Calculated properties

When a surface Hf atom (bonded to 6 O, and to N of the adsorbate; 0.8 Å below the adsorbate-free surface's top heavy atom; one of 2 alike) beside intact adsorbed Ta(NMe2)5 on HfO₂(1̄11) (monoclinic, clean surface) (coverage 0.76 × 10¹⁴ cm⁻²) is calculated with r2SCAN+rVV10 (remark: partly dissociated, with a bond stretched by over 18%), the Hf-O bond length (min) is 2.10 Å, the length of the longest hafnium–oxygen bond is 2.19 Å and the Hf–N bond length to the adsorbate is 2.31 Å.